Simulation summary

| Compound | Space group | Case | Method | Distance between the Si-Si neighbours that the load stretches most (at 0% compressive strain) [Å] | Distance between the Si-Si neighbours that the load stretches most (at 0.8% compressive strain) [Å] | Distance between the Si-Si neighbours that the load stretches most (at 2% compressive strain) [Å] | Distance between the Si-Si neighbours that the load stretches most (at 4% compressive strain) [Å] | Distance between the Si-Si neighbours that the load stretches most (at 6% compressive strain) [Å] | Distance between the Si-Si neighbours that the load stretches most (at 8% compressive strain) [Å] |
|---|---|---|---|---|---|---|---|---|---|
| Si | Fd-3m | in compression along [110], other stresses relaxed | r2SCAN | 2.356 | 2.355 | 2.354 | 2.352 | 2.350 | 2.347 |